DFT results

With DD-r2SCAN, we obtain for the complex formed by an interstitial H atom and a substitutional Be impurity at the Ga site in β-gallium(III) oxide in C2/m (ground-state configuration in each charge state) (remark: the supercell may bias an open shell's anisotropy; not checked against measurements) a biaxial strain coefficient of the formation energy ((001) plane, tensile strain positive) in charge state +1, Fermi energy at the valence-band maximum of 23 meV/% and a formation energy strain slope, uniaxial tension ∥ [100], q = +1, E_F − E_VBM = 0 of -39 meV/%.

Calculations on the complex formed by a substitutional Ti impurity at the Zr site and a substitutional C impurity at the O site in m-zirconium dioxide (charge -1, spin 1/2, on the O site with 4 Zr at a mean 2.21 Å, about C1 symmetry, nucleus: O with 3 Zr at 2.10 to 2.23 Å and 1 Ti at 2.42 Å, 2.66 Å from the atom with the most spin) with r2SCAN on HSE06 geometries (remark: this charge is never the stable one) yield a ¹⁷O quadrupole coupling constant of -1.19 MHz and a local spin population from Voronoi analysis of 0.027 electrons.

With r²SCAN, we obtain for an interstitial S atom in platinum (Pt) in Fm-3m (lowest-energy site, S coordinated by 4 Pt) (remark: run without spin, though r2SCAN would give the crystal moments; rough, from a coarse k-mesh) a relaxation volume of 23.6 Å³.

With harmonic transition-state theory on RPBE//rev-vdW-DF2, we obtain for the reaction H2* + I* → HI* + H* on Si-terminated ZrSi2(021) (axes c < a < b) a log10 of the forward rate constant in s⁻¹ at 200 °C, per site at unit coverages of -0.9, a log10 of the forward rate constant in s⁻¹ at 300 °C, per site at unit coverages of 1.4, a log10 of the forward rate constant in s⁻¹ at 400 °C, per site at unit coverages of 3.1 and a log10 of the site-normalized backward rate constant in s⁻¹ at unit coverages, 300 °C of 8.7.